crystal & symmetry & case & method & remark & result \\
\hline
4H-CSi & - & substitutional Mg on the Si site (MgSi), 4H polytype, charge 0, C3v symmetry, local vibrational mode: the highest of 3, mostly of atoms other than the defect's Mg, in a phonon gap & RPBE at r²SCAN's lattice & its lab check passed, but had no case like this & harmonic wavenumber (96-site cell, one k-point) 679 cm-1 \\
F-decorated V_N near the interface of h-BN on 1L WSe$_2$ & - & 1.9 Å into the h-BN from interface 1 & r²SCAN+rVV10 & one site in one model; includes a wider rearrangement of the stack; its depth differs with its charge; not checked against measurements & binding energy (positive if bound) relative to interstitial F 3.3 Å into the h-BN (Fermi level at the VBM of monolayer WSe2) 3.09 eV; binding energy (positive if bound) relative to interstitial F 3.3 Å into the h-BN (Fermi level at mid-gap of monolayer WSe2) 3.09 eV; binding energy (positive if bound) relative to interstitial F 3.3 Å into the h-BN (Fermi level at the CBM of monolayer WSe2) 3.09 eV \\
H$_3$PO$_4$ attack on a Si(OSiH$_3$)(OH)$_2$-OSiH$_3$ cluster representing SiO$_2$ with Si–O bond rupture in aqueous medium & - & no extra explicit H2O, [etchant] = 1 M, alternative associative pathway, not the lowest found & ωB97M-V/C-PCM//B3LYP-D4 & this method missed its lab check & Gibbs energy barrier at 25 °C (largest rise from the reactants or any minimum reached first) 81.2 kJ/mol \\
gas-phase silylation Ni(tmeda)Cl2 + SiH4 → Ni(tmeda)(SiH3)Cl + HCl & - & tmeda: tetramethylethylenediamine & PW6B95-D3(BJ)//ωB97X-D3(BJ) & not checked against measurements & activation enthalpy at 298 K (from separated reactants, triplet path) 141.2 kJ/mol \\
CHf & #225 & Ge diffusing by the vacancy mechanism, occupying the C lattice site, associated with a missing C atom & r2SCAN & this method missed its lab check & activation energy of diffusion at a fixed vacancy concentration 3.47 eV \\
Al$_2$AsSb & #115 & substitutional Gd on the Al site (GdAl), ordered alloy, chemical potentials referenced to the elemental phases & r²SCAN+rVV10 with HSE06 band edges & the guest's 4f shell is frozen; not checked against measurements & formation energy with Fermi level in mid gap -0.34 eV; most stable charge with Fermi level in mid gap 0.00 e \\
zinc-blende InP & F-43m & N on P's site next to interstitial H, charge +1, C3v symmetry, local vibrational mode: the 3rd highest of 4, 2-fold degenerate & RPBE at r²SCAN's lattice & - & harmonic wavenumber (64-site cell, one k-point) 416 cm-1 \\
polar orthorhombic (Pca21) Hf0.5Zr0.5O2 with Ga on 6.25% of the cation sites and P on 6.25% of the cation sites & - & stress-free, one quasi-random Hf14Zr14Ga2P2O64 cell & PBEsol & not checked against measurements & Hill bulk modulus 181 GPa; Hill shear modulus 81 GPa \\